Computed values

| compound | case | method | remark | result |
|---|---|---|---|---|
| the reaction Mo(Cp)* → Mo(cyclo[CCHCHCHCH])* + H* on Mo(321) | - | harmonic transition-state theory on optB88-vdW//rev-vdW-DF2 | the same calculation in rev-vdW-DF2 missed its lab check on barriers | log10(k_1/s⁻¹), forward step, T = 200 °C 9.2; log10(k_1/s⁻¹), forward step, T = 300 °C 9.9; log10(k_1/s⁻¹), forward step, T = 400 °C 10.5; log10 of the backward rate constant in site⁻¹ s⁻¹ at 300 °C and unit coverages 4.1 |
| breakdown of CHCHCHCHC already adsorbed on ruthenium (0001) into CHCHCHC* and CH* | - | harmonic transition-state theory on RPBE//rev-vdW-DF2 | - | log10(k_1/s⁻¹), forward step, T = 200 °C 1.5; log10(k_1/s⁻¹), forward step, T = 300 °C 3.6; log10(k_1/s⁻¹), forward step, T = 400 °C 5.0; log10 of the backward rate constant in site⁻¹ s⁻¹ at 300 °C and unit coverages 1.5 |
| step in which adsorbed Ir(CH2CHCH2)3 and adsorbed H react to give adsorbed Ir(CH2CHCH2)2 and adsorbed CH3CHCH2 on Al/Ir-terminated IrAl(110) | - | harmonic transition-state theory on RPBE//rev-vdW-DF2 | only an estimate, as no saddle converged | base-10 logarithm of the per-site forward rate constant in s⁻¹ at 200 °C and unit coverages 3.0; base-10 logarithm of the per-site forward rate constant in s⁻¹ at 300 °C and unit coverages 4.8; base-10 logarithm of the per-site forward rate constant in s⁻¹ at 400 °C and unit coverages 6.0 |
| TaN(10-11) surface reaction Ta(NH2)Cl2* → Ta(NH)Cl2* + H* (ε phase, N-terminated slab) | - | harmonic transition-state theory on optB88-vdW//rev-vdW-DF2 | the same calculation in rev-vdW-DF2 missed its lab check on barriers | log10(k_1/s⁻¹), forward step, T = 200 °C 4.2; log10(k_1/s⁻¹), forward step, T = 300 °C 5.7; log10(k_1/s⁻¹), forward step, T = 400 °C 6.8; log10 of the backward rate constant in site⁻¹ s⁻¹ at 300 °C and unit coverages -8.2 |
| Langmuir–Hinshelwood step SiI* + H* → HI* + Si* on Ni/Si-terminated NiSi(111) | - | harmonic transition-state theory on r²SCAN+rVV10//rev-vdW-DF2 | the same calculation in rev-vdW-DF2 missed its lab check on barriers | base-10 logarithm of the per-site forward rate constant in s⁻¹ at 200 °C and unit coverages -6.3; base-10 logarithm of the per-site forward rate constant in s⁻¹ at 300 °C and unit coverages -2.9; base-10 logarithm of the per-site forward rate constant in s⁻¹ at 400 °C and unit coverages -0.6; log10 of the backward rate constant in site⁻¹ s⁻¹ at 300 °C and unit coverages 11.1 |
| SiF* + H* → HF* + Si* on the Si-terminated IrSi(011) surface (b < a < c) | - | harmonic transition-state theory on r²SCAN+rVV10//rev-vdW-DF2 | the same calculation in rev-vdW-DF2 missed its lab check on barriers | base-10 logarithm of the per-site forward rate constant in s⁻¹ at 200 °C and unit coverages -8.4; base-10 logarithm of the per-site forward rate constant in s⁻¹ at 300 °C and unit coverages -4.7; base-10 logarithm of the per-site forward rate constant in s⁻¹ at 400 °C and unit coverages -2.1; log10 of the backward rate constant in site⁻¹ s⁻¹ at 300 °C and unit coverages 9.4 |
| Sc(C2H5)Br2(ads) → ScBr2(ads) + C2H5(ads) on mixed-terminated (Al/Sc) Al3Sc(111) | - | harmonic transition-state theory on optB88-vdW//rev-vdW-DF2 | the same calculation in rev-vdW-DF2 missed its lab check on barriers | log10(k_1/s⁻¹), forward step, T = 200 °C 6.7; log10(k_1/s⁻¹), forward step, T = 300 °C 7.8; log10(k_1/s⁻¹), forward step, T = 400 °C 8.5; log10 of the backward rate constant in site⁻¹ s⁻¹ at 300 °C and unit coverages 10.0 |
| decomposition of adsorbed Al(N(CH3)2)Br2 to surface-bound Al(N(CH3)2)Br and one Br adatom on the Al-terminated (110) surface of Al3Ti | - | harmonic transition-state theory on RPBE//rev-vdW-DF2 | - | log10(k_1/s⁻¹), forward step, T = 200 °C 11.2; log10(k_1/s⁻¹), forward step, T = 300 °C 11.4; log10(k_1/s⁻¹), forward step, T = 400 °C 11.6; log10 of the backward rate constant in site⁻¹ s⁻¹ at 300 °C and unit coverages 10.9; log10 of the reaction probability per gas-surface collision at 300 °C 0.0 |
| RuCl(CO)3* → Ru(CO)3* + Cl* on the Al-terminated RuAl(100) surface | - | harmonic transition-state theory on optB88-vdW//rev-vdW-DF2 | the same calculation in rev-vdW-DF2 missed its lab check on barriers | log10(k_1/s⁻¹), forward step, T = 200 °C 12.9; log10(k_1/s⁻¹), forward step, T = 300 °C 13.1; log10(k_1/s⁻¹), forward step, T = 400 °C 13.1; log10 of the backward rate constant in site⁻¹ s⁻¹ at 300 °C and unit coverages -0.3 |
| reaction N2H4* → 2 NH2* on Ir(111) precovered with 1.9 (MeCp) per nm² | slab area 1.61 × 10⁻¹⁴ cm² per cell | harmonic transition-state theory on rev-vdW-DF2 | this method missed its lab check on clean surfaces' barriers | log10(k_1/s⁻¹), forward step, T = 200 °C 9.5; log10(k_1/s⁻¹), forward step, T = 300 °C 10.0; log10(k_1/s⁻¹), forward step, T = 400 °C 10.3; log10 of the backward rate constant in site⁻¹ s⁻¹ at 300 °C and unit coverages 1.5 |
| elementary step MoO2(NH)* → MoO(NH)* + O* on β-Mo2N(001) (Mo/N termination) | - | harmonic transition-state theory on rev-vdW-DF2 | this method missed its lab check on barriers; the saddle has no imaginary mode on a rigid slab | log10(k_1/s⁻¹), forward step, T = 200 °C 3.1; log10(k_1/s⁻¹), forward step, T = 300 °C 4.8; log10(k_1/s⁻¹), forward step, T = 400 °C 6.0; log10 of the backward rate constant in site⁻¹ s⁻¹ at 300 °C and unit coverages 6.1 |
| reaction O2* → 2 O* on Si-terminated hexagonal MoSi2(10-11) | - | harmonic transition-state theory on rev-vdW-DF2 | this method missed its lab check on barriers; it probably has a faster way to split | log10(k_1/s⁻¹), forward step, T = 200 °C 13.0; log10(k_1/s⁻¹), forward step, T = 300 °C 13.0; log10(k_1/s⁻¹), forward step, T = 400 °C 13.1; log10 of the reaction probability per gas-surface collision at 300 °C 0.0 |
| surface reaction MoI4* + H* → MoI3* + HI* on the Si-terminated Mo5Si3(110) surface | - | harmonic transition-state theory on rev-vdW-DF2 | this method missed its lab check on barriers; only an estimate, as no saddle converged | base-10 logarithm of the per-site forward rate constant in s⁻¹ at 200 °C and unit coverages -1.4; base-10 logarithm of the per-site forward rate constant in s⁻¹ at 300 °C and unit coverages 1.0; base-10 logarithm of the per-site forward rate constant in s⁻¹ at 400 °C and unit coverages 2.8; log10 of the backward rate constant in site⁻¹ s⁻¹ at 300 °C and unit coverages -2.2 |
| reaction EtCpH* → (EtCp)* + H* on Si-terminated NiSi2(111) | EtCpH: 1-ethylcyclopentadiene | harmonic transition-state theory on r²SCAN+rVV10//rev-vdW-DF2 | the same calculation in rev-vdW-DF2 missed its lab check on barriers | log10(k_1/s⁻¹), forward step, T = 200 °C 4.0; log10(k_1/s⁻¹), forward step, T = 300 °C 5.8; log10(k_1/s⁻¹), forward step, T = 400 °C 7.1; log10 of the backward rate constant in site⁻¹ s⁻¹ at 300 °C and unit coverages 5.2; log10 of the reaction probability per gas-surface collision at 300 °C -0.1 |
| reaction Al(C2H5)3* → Al(C2H5)2* + C2H5* on Al/Ni-terminated NiAl(110) precovered with 1.8 (Cp) per nm² | slab area 1.64 × 10⁻¹⁴ cm² per cell | harmonic transition-state theory on optB88-vdW//rev-vdW-DF2 | the same calculation in rev-vdW-DF2 missed its lab check on clean surfaces' barriers; only an estimate, as no saddle converged; may be too fast, as any rise to the separated fragments isn't counted | log10(k_1/s⁻¹), forward step, T = 200 °C 10.8; log10(k_1/s⁻¹), forward step, T = 300 °C 11.1; log10(k_1/s⁻¹), forward step, T = 400 °C 11.3; log₁₀ of the reaction probability per gas-surface collision at 300 °C, without blocking by the layer 0.0 |
| reaction Cu(dmap)2* → Cu(dmap)* + dmap* on Al-terminated θ-CuAl2(001) precovered with 5.5 CH3 per nm² | 1.83 nm² cell, dmap: 1-dimethylamino-2-propoxide | harmonic transition-state theory on r²SCAN+rVV10//rev-vdW-DF2 | the same calculation in rev-vdW-DF2 missed its lab check on clean surfaces' barriers; the surface itself rearranges; the layer rearranges into a higher form than its reference, and a lower one may exist; may be too fast, as any rise to the separated fragments isn't counted | log10(k_1/s⁻¹), forward step, T = 200 °C 10.0; log10(k_1/s⁻¹), forward step, T = 300 °C 10.4; log10(k_1/s⁻¹), forward step, T = 400 °C 10.7; log₁₀ of the reaction probability per gas-surface collision at 300 °C, without blocking by the layer 0.0 |
| CHNH* dissociation to CH* + NH* on NbSi2(10-12)-Si | - | harmonic transition-state theory on r²SCAN+rVV10//rev-vdW-DF2 | the same calculation in rev-vdW-DF2 missed its lab check on barriers | log10(k_1/s⁻¹), forward step, T = 200 °C 7.1; log10(k_1/s⁻¹), forward step, T = 300 °C 8.2; log10(k_1/s⁻¹), forward step, T = 400 °C 9.0 |
| reaction cyclo[CH2CH2CH2CHCHCH]* → chd* + H* on Si-terminated tetragonal WSi2(112) | chd: 1,3-cyclohexadiene | harmonic transition-state theory on optB88-vdW//rev-vdW-DF2 | the same calculation in rev-vdW-DF2 missed its lab check on barriers; the barrier may be too low, as DFT didn't follow the whole path | log10(k_1/s⁻¹), forward step, T = 200 °C 5.4; log10(k_1/s⁻¹), forward step, T = 300 °C 6.6; log10(k_1/s⁻¹), forward step, T = 400 °C 7.5; log10 of the backward rate constant in site⁻¹ s⁻¹ at 300 °C and unit coverages 2.8 |
| breakdown of CH2CO already adsorbed on platinum (111) into CH2* and CO* | - | harmonic transition-state theory on optB88-vdW//rev-vdW-DF2 | the same calculation in rev-vdW-DF2 missed its lab check on barriers | log10(k_1/s⁻¹), forward step, T = 200 °C 3.6; log10(k_1/s⁻¹), forward step, T = 300 °C 5.4; log10(k_1/s⁻¹), forward step, T = 400 °C 6.7; log10 of the backward rate constant in site⁻¹ s⁻¹ at 300 °C and unit coverages 1.6; log10 of the reaction probability per gas-surface collision at 300 °C 0.0 |
| surface reaction NH2* + O* ⟶ NH* + OH* on the Ni(111) slab | - | harmonic transition-state theory on optB88-vdW//rev-vdW-DF2 | the same calculation in rev-vdW-DF2 missed its lab check on barriers | base-10 logarithm of the per-site forward rate constant in s⁻¹ at 200 °C and unit coverages 3.4; base-10 logarithm of the per-site forward rate constant in s⁻¹ at 300 °C and unit coverages 5.1; base-10 logarithm of the per-site forward rate constant in s⁻¹ at 400 °C and unit coverages 6.3; log10 of the backward rate constant in site⁻¹ s⁻¹ at 300 °C and unit coverages 3.6 |
| surface reaction CH3C* + O* ⟶ CH2C* + OH* on the Rh(211) slab | - | harmonic transition-state theory on rev-vdW-DF2 | this method missed its lab check on barriers | base-10 logarithm of the per-site forward rate constant in s⁻¹ at 200 °C and unit coverages 5.1; base-10 logarithm of the per-site forward rate constant in s⁻¹ at 300 °C and unit coverages 6.4; base-10 logarithm of the per-site forward rate constant in s⁻¹ at 400 °C and unit coverages 7.3; log10 of the backward rate constant in site⁻¹ s⁻¹ at 300 °C and unit coverages 4.8 |
| surface reaction CH3CH(CH3)NC(CH3)(O)NCH(CH3)CH3* + O* ⟶ CH3CH(CH3)NC(CH3)(O)NC(CH3)CH3* + OH* on the Co(0001) slab | - | harmonic transition-state theory on rev-vdW-DF2 | this method missed its lab check on barriers | base-10 logarithm of the per-site forward rate constant in s⁻¹ at 200 °C and unit coverages 0.0; base-10 logarithm of the per-site forward rate constant in s⁻¹ at 300 °C and unit coverages 2.2; base-10 logarithm of the per-site forward rate constant in s⁻¹ at 400 °C and unit coverages 3.8; log10 of the backward rate constant in site⁻¹ s⁻¹ at 300 °C and unit coverages 1.4 |
| the reaction CoCl2* → CoCl* + Cl* on Al/Co-terminated CoAl(110) | - | harmonic transition-state theory on RPBE//rev-vdW-DF2 | it probably has a faster way to split; no saddle was found on the path | log10(k_1/s⁻¹), forward step, T = 200 °C 13.0; log10(k_1/s⁻¹), forward step, T = 300 °C 13.1; log10(k_1/s⁻¹), forward step, T = 400 °C 13.1; log10 of the reaction probability per gas-surface collision at 300 °C 0.0 |
| reaction Mo((CH3)3CN)2* → Mo(CH3C(CH2)(CH3)N)((CH3)3CN)* + H* on Si-terminated Mo3Si(110) | - | harmonic transition-state theory on rev-vdW-DF2 | this method missed its lab check on barriers | log10(k_1/s⁻¹), forward step, T = 200 °C 3.2; log10(k_1/s⁻¹), forward step, T = 300 °C 4.8; log10(k_1/s⁻¹), forward step, T = 400 °C 6.0; log10 of the backward rate constant in site⁻¹ s⁻¹ at 300 °C and unit coverages 8.9 |
| CH2CHC* ⟶ CHCHC* + H* at the Ni-terminated (100) facet of δ-phase Ni2Si (lattice constants b < a < c) | - | harmonic transition-state theory on RPBE//rev-vdW-DF2 | - | log10(k_1/s⁻¹), forward step, T = 200 °C 3.5; log10(k_1/s⁻¹), forward step, T = 300 °C 5.1; log10(k_1/s⁻¹), forward step, T = 400 °C 6.3; log10 of the backward rate constant in site⁻¹ s⁻¹ at 300 °C and unit coverages 5.8 |
| ZnCl2* → ZnCl* + Cl* on Cu(111) | - | harmonic transition-state theory on optB88-vdW//rev-vdW-DF2 | the same calculation in rev-vdW-DF2 missed its lab check on barriers; the saddle is mainly another motion than the bond's breaking | log10(k_1/s⁻¹), forward step, T = 200 °C 12.0; log10(k_1/s⁻¹), forward step, T = 300 °C 12.1; log10(k_1/s⁻¹), forward step, T = 400 °C 12.1; log10 of the backward rate constant in site⁻¹ s⁻¹ at 300 °C and unit coverages 9.8; log10 of the reaction probability per gas-surface collision at 300 °C 0.0 |
| reaction Ti(NH3)(Cp)* → Ti(NH3)* + (Cp)* on N/Ti-terminated TiN(100) | - | harmonic transition-state theory on r²SCAN+rVV10//rev-vdW-DF2 | the same calculation in rev-vdW-DF2 missed its lab check on barriers | log10(k_1/s⁻¹), forward step, T = 200 °C -6.4; log10(k_1/s⁻¹), forward step, T = 300 °C -2.9; log10(k_1/s⁻¹), forward step, T = 400 °C -0.4; log10 of the backward rate constant in site⁻¹ s⁻¹ at 300 °C and unit coverages 11.7 |
| the reaction H2O* + O* → 2 OH* on Al-terminated γ-TiAl(110) | - | harmonic transition-state theory on optB88-vdW//rev-vdW-DF2 | the same calculation in rev-vdW-DF2 missed its lab check on barriers | base-10 logarithm of the per-site forward rate constant in s⁻¹ at 200 °C and unit coverages 11.1; base-10 logarithm of the per-site forward rate constant in s⁻¹ at 300 °C and unit coverages 11.2; base-10 logarithm of the per-site forward rate constant in s⁻¹ at 400 °C and unit coverages 11.4; log10 of the backward rate constant in site⁻¹ s⁻¹ at 300 °C and unit coverages 13.1 |
| AlH(CH3)F* dissociation to AlHF* + CH3* on Al3Ta(110)-Al | - | harmonic transition-state theory on r²SCAN+rVV10//rev-vdW-DF2 | the same calculation in rev-vdW-DF2 missed its lab check on barriers | log10(k_1/s⁻¹), forward step, T = 200 °C 3.0; log10(k_1/s⁻¹), forward step, T = 300 °C 4.7; log10(k_1/s⁻¹), forward step, T = 400 °C 6.0; log10 of the backward rate constant in site⁻¹ s⁻¹ at 300 °C and unit coverages 11.6; log10 of the reaction probability per gas-surface collision at 300 °C 0.0 |
| surface reaction SiCl3CH3* → CH3* + SiCl3* on the Si termination of TiSi(210) indexed with b < c < a | - | harmonic transition-state theory on optB88-vdW//rev-vdW-DF2 | the same calculation in rev-vdW-DF2 missed its lab check on barriers; a lower path, on which other bonds change too, may exist | log10(k_1/s⁻¹), forward step, T = 200 °C -8.9; log10(k_1/s⁻¹), forward step, T = 300 °C -5.2; log10(k_1/s⁻¹), forward step, T = 400 °C -2.6; log10 of the backward rate constant in site⁻¹ s⁻¹ at 300 °C and unit coverages -8.7; log10 of the reaction probability per gas-surface collision at 300 °C -15.6 |
| the reaction SiF* + H* → HF* + Si* on Si/Ti-terminated C54-TiSi2(131) (axes a < b < c) | - | harmonic transition-state theory on optB88-vdW//rev-vdW-DF2 | the same calculation in rev-vdW-DF2 missed its lab check on barriers; only an estimate, as no saddle converged | base-10 logarithm of the per-site forward rate constant in s⁻¹ at 200 °C and unit coverages 5.7; base-10 logarithm of the per-site forward rate constant in s⁻¹ at 300 °C and unit coverages 6.9; base-10 logarithm of the per-site forward rate constant in s⁻¹ at 400 °C and unit coverages 7.7; log10 of the backward rate constant in site⁻¹ s⁻¹ at 300 °C and unit coverages 11.9 |
| reaction SiBr2N(CH3)2* → SiBrN(CH3)2* + Br* on Si-terminated ZrSi2(021) (axes c < a < b) | - | harmonic transition-state theory on rev-vdW-DF2 | this method missed its lab check on barriers; no saddle, as the path falls straight to the products | log10(k_1/s⁻¹), forward step, T = 200 °C 12.7; log10(k_1/s⁻¹), forward step, T = 300 °C 12.8; log10(k_1/s⁻¹), forward step, T = 400 °C 12.8; log10 of the backward rate constant in site⁻¹ s⁻¹ at 300 °C and unit coverages 5.3 |